[GGA-PBEsol] Bi3SbS6, (110)-oriented film, about 8 Å thick (on the ordered crystal's own axes): a = 6.892 Å, unit-cell edge length b = 8.703 Å, mean nearest-neighbour (NN) spacing = 2.580 Å, vertical distance between the top and bottom atoms = 6.706 Å
[r²SCAN+SOC] Ca3Au4Ge2 (001) surface [C2/m], 15.9 Å film: N(E) within ~0.2 eV of EF = 0.441 states/eV per atom
[r²SCAN] MgSc4Al5 (101) surface [P4/mmm], 6.2 Å film: work function Φ = 3.80 eV
[SevenNet-l3i5 (machine-learned potential)] SrCrMn2F8 (100) surface [Cmmm], 10.5 Å film (remark: not the ground state): γ_surf = 0.37 J/m^2
[PET-OMat-S (machine-learned potential)] In2Ga2N3As [Cm], (010) surface, 5.1 Å film: γ_surf = 0.70 J/m^2
[LDA] CV2 [P-3m1]: N(E) within ~0.4 eV of EF = 0.659 states/eV per atom
[rVV10] 2H-NbS2 [P63/mmc], F substituting for S, 1 in 16: N(E) within ~0.4 eV of EF = 0.657 states/eV per atom
[HISS] aluminium tetraoxycarbide [Cmc21], Nb at the Al position (site 3 of 3), 6.25% Nb (remark: doubtful): calculated largest Eg near the Fermi energy = 2.463 eV
[SevenNet-l3i5 (machine-learned potential)] Fe7Co (11-20) surface [P-6m2], 3.6 Å film: γ_surf = 1.90 J/m^2
[SevenNet-0 (machine-learned potential)] Sr2TiAlO6 [Fm-3m], Ba at the Sr position, 1 in 8: substitution energy E_sub = 0.56 eV
[DD-r²SCANH] Cs2SeF2Cl4 [I4/mmm], O at the Cl position, 1 in 16: calculated gap between the highest occupied and lowest unoccupied levels = 2.788 eV, total spin magnetic moment of the cell = 1 μB, max. atomic spin moment ms = 0.281 μB
[r²SCAN+SOC] OsTlOCl4, isolated sheet: N(E) within ~0.4 eV of EF = 0.442 states/eV per atom
[LDA] OsTe2 [Pnnm], (010) surface, 16.0 Å film (remark: doubtful: it includes the strain energy of another functional's geometry): γ_surf = 1.36 J/m^2
[PET-OMat-S (machine-learned potential)] triiron silicide [Fm-3m], Ni at the Si position, 1 in 8: substitution energy E_sub = 1.87 eV
[GGA-PBEsol] B2 TiRu [Pm-3m], La substituting for Ti, 25% La: N(E) within ~0.4 eV of EF = 0.586 states/eV per atom
[r²SCAN] InAu2Sb [P4/mmm], (110) surface, 11.2 Å film: mean nearest-neighbour (NN) spacing = 2.783 Å, slab thickness between the outermost nuclei = 9.066 Å, min. internuclear distance = 2.723 Å